{"compound": "second intermediate in the aqueous cleavage of the Sn-O bond of Sn(OH)3-OZn(OH)(H2O)2 (a cluster model of an oxide of In, Ga, Zn or Sn, such as IGZO or ITO) by H3PO4", "system": "3 further explicit waters, etchant at 1 mol/L, a path on which the metal first binds the new group; at this point: with the bond whole and a new group other than water on the metal", "method": "ωB97M-V/SMD//B3LYP-D4", "Wiberg bond index of the Sn–O bond to the leaving group": 0.24, "intrinsic atomic orbital partial charge on the central tin atom [e]": 1.94, "IAO charge on the leaving O [e]": -0.82}
{"compound": "the third transition state in the aqueous cleavage of the Sn-O bond of Sn(OH)3-OSi(OH)3 (a cluster model of a silicate of Sn) by H3PO4", "system": "3 further explicit waters, etchant at 1 mol/L, a path on which the metal first binds the new group; at this point: Sn-O breaks", "method": "ωB97M-V/SMD//B3LYP-D4", "remark": "the vibrations don't confirm a saddle", "Wiberg bond index of the Sn–O bond to the leaving group": 0.04, "intrinsic atomic orbital partial charge on the central tin atom [e]": 1.99, "IAO charge on the leaving O [e]": -0.90}
{"compound": "the first transition state in the aqueous cleavage of the Sn-O bond of Sn(OH)3-OSi(OH)3 (a cluster model of a silicate of Sn) by F⁻", "system": "3 further explicit waters, etchant at 1 mol/L, a path on which the metal first binds the new group; at this point: Sn-F forms", "method": "ωB97M-V/SMD//B3LYP-D4", "Wiberg bond index of the Sn–O bond to the leaving group": 0.60, "intrinsic atomic orbital partial charge on the central tin atom [e]": 1.97, "IAO charge on the leaving O [e]": -1.04, "Wiberg index for the partially formed Sn-F bond": 0.06}
{"compound": "the first transition state in the aqueous cleavage of the Sn-O bond of Sn(OH)3-OIn(OH)2(H2O) (a cluster model of an oxide of In, Ga, Zn or Sn, such as IGZO or ITO) by F⁻", "system": "3 further explicit waters, etchant at 1 mol/L, a path on which the metal first binds the new group; at this point: Sn-F forms", "method": "ωB97M-V/SMD//B3LYP-D4", "Wiberg bond index of the Sn–O bond to the leaving group": 0.40, "intrinsic atomic orbital partial charge on the central tin atom [e]": 1.95, "IAO charge on the leaving O [e]": -0.89, "Wiberg index for the partially formed Sn-F bond": 0.09}